Simulation summary

| formula | space group | system | functional | remark | result |
|---|---|---|---|---|---|
| MgSb₄Se₇ | No. 12 | conduction electrons | r2SCAN + SOC | The undoped crystal's own electrons and holes change the coefficient by 10 μV/K or more up to 10¹⁸ per cm³ at 600 K and up to 10¹⁹ at 900 K, and the second set's often at heavier doping and lower temperature too. Those values hang on the gap, and on giving electrons and holes the same relaxation time. r2SCAN usually makes a gap too narrow. HSE06 gives these bands a gap of 0.58 eV | Seebeck coefficient at 900 K and a carrier concentration of 1e+18 cm⁻³ -162 μV/K; Seebeck coefficient at 900 K and a carrier concentration of 1e+19 cm⁻³ -242 μV/K; Seebeck coefficient at 900 K and a carrier concentration of 1e+20 cm⁻³ -147 μV/K |
| HfZr3O8 | I-42m | electrons | PBEsol on HSE06 bands | - | carrier drift mobility in the a direction at 300 K 37 cm2/V·s; μ_drift (∥ c, 300 K) 16 cm2/V·s |